compound & system & method & remark & result \\
\hline
aminated m-HfO$_2$(001) with 3.8 bridging NH$_2$/nm² and 3.8 bridging OH/nm² & reaction C6H6N* + H* → aniline at a full inhibitor layer of aniline (bound by aniline + NH2* → C6H6N* + NH3; 3.8 per nm²), A = 1.06 nm² per cell & ωB97M-V//r2SCAN+rVV10 & r2SCAN+rVV10 missed its lab check on layers' densities and losses; the slab has a lower form & E$_a$ 0.93 eV; ΔE$_{rxn}$ (adsorbed products) -0.03 eV; reaction energy to the separated products 1.82 eV; desorption energy E$_{des}$ of the gas-phase product 1.85 eV \\
clean (100)-oriented TiN surface & reaction Mo(cht)(CO)3 → C10H7MoO3* + H* (by C-H scission, on the surface's metal atoms; Mo(cht)(CO)3 = tricarbonyl(cycloheptatriene)molybdenum) at a full inhibitor layer of acetylacetone (enol) (bound by Hacac → C5H7O2* + ½ H2; 3.4 per nm²), A = 1.78 nm² per cell & r2SCAN+rVV10 & not checked against measurements; from a constrained structure, not a true saddle; its electronic state is in doubt & activation barrier from the adsorbed state 4.93 eV \\
beta-Si$_3$N$_4$ (0001) with 6.0 OH and 6.0 NH groups per nm² & reaction O-H* + Mo(PhEt)2 → O-Mo(PhEt)(PhEt·H)* (Mo(PhEt)2 = bis(ethylbenzene)molybdenum), A = 1.50 nm² per cell & optB88-vdW//r2SCAN+rVV10 & r2SCAN+rVV10 missed its lab check on barriers; a lower path may exist; the slab has a lower form & activation barrier from the adsorbed state 1.40 eV; ΔE‡ relative to the separated reactants 0.30 eV \\
methylated amorphous SiO2 (a model of SiOCH), with 2.8 Si-CH3 and 1.4 OH per nm², carrying the product of O-H* + MoCp2H2 → O-MoH2(C5H5)* + CpH & reaction MoH2(C5H5)* + H2 → MoH3* + CpH, A = 1.45 nm² per cell & rev-vdW-DF2//r2SCAN+rVV10 & not checked against measurements; a higher saddle may lie on the way; an unconfirmed saddle; one patch of a glass that a learned potential made; the slab may have a lower form & activation barrier from the adsorbed state 0.78 eV; ΔE‡ relative to the separated reactants 0.54 eV \\
Ru(10$\bar{1}$0) (clean surface) & reaction Ru(EtCp)2 → C14H17Ru* + H* (by C-H scission; Ru(EtCp)2 = bis(ethylcyclopentadienyl)ruthenium) at a full inhibitor layer of aniline (bound by aniline → C6H6N* + ½ H2; 3.3 per nm²), A = 0.92 nm² per cell & r2SCAN+rVV10 & not checked against measurements; crowded by its periodic images; r2SCAN+rVV10's magnetism here may be an artefact; the inhibitors move aside, over an unknown barrier & activation barrier from the adsorbed state 2.36 eV \\
Cu(111) (clean surface) & reaction Ta(NtBu)(NMe2)3 → Ta(NtBu)(NMe2)2* + NMe2* (Ta(NtBu)(NMe2)3 = (tert-butylimido)tris(dimethylamido)tantalum), A = 1.48 nm² per cell & optB88-vdW//r2SCAN+rVV10 & r2SCAN+rVV10 missed its lab check on barriers & activation barrier from the adsorbed state 0.65 eV; ΔE‡ relative to the separated reactants -0.97 eV \\